Computed values

* amorphous InGaZnO4 generated with a cooling rate of 3 K/ps, H atom (of a hydroxyl; nearest O at 0.971 and 2.18 Å; its O has Zn at 1.97 Å (which has 4 O), In at 2.12 Å (6 O)) at interstitial H (charge +1; as a hydroxyl; nearest metals Zn at 2.4 Å, In at 2.7 Å, Zn at 2.9 Å, Ga at 3.0 Å and Zn at 3.0 Å): DFT (r2SCAN) (remark: such values missed their lab check, which had only other elements; a learned potential made the glass; includes a lasting rearrangement of the glass) quadrupole coupling C_Q of ²H 0.278 MHz, field-gradient asymmetry η 0.06